First-principles data

According to hybrid DFT (HSE06), VSbF5 (C2/c) has a calculated smallest direct gap of 2.20 eV and a calculated energy gap including spin-orbit interaction of 2.15 eV.